compound	symmetry	theory	result
bismuth palladium oxide (BiPd₆O₈)	Fm3̄m, #225	DFT-r2SCAN	average volume of bismuth atoms by Bader partitioning 15.2 Å^3; average volume of palladium atoms by Bader partitioning 20.1 Å^3; average volume of oxygen atoms by Bader partitioning 10.5 Å^3
Mg-Ga compound Mg₅Ga₄	C2/m, #12	DFT-r2SCAN	PDOS(E_F) of gallium 4s orbitals per eV per atom of Ga 0.079; PDOS(E_F) of gallium 4p orbitals per eV per atom of Ga 0.60